Calculated properties

isolated neutral Be–Al atom pair, lowest-energy state found, zero impact parameter, as a function of c.m. collision energy by scalar-relativistic LDA (remark: not checked against measurements) → distance of closest approach (at 1 eV) 1.705 Å, distance of closest approach (at 3 eV) 1.522 Å, distance of closest approach (at 10 eV) 1.234 Å, distance of closest approach (at 30 eV) 0.897 Å, distance of closest approach (at 100 eV) 0.612 Å, distance of closest approach (at 300 eV) 0.4137 Å
isolated neutral Ar–As atom pair, lowest-energy state found, zero impact parameter, as a function of c.m. collision energy by scalar-relativistic r2SCAN (remark: not checked against measurements) → distance of closest approach (at 1000 eV) 0.523 Å, distance of closest approach (at 3000 eV) 0.3492 Å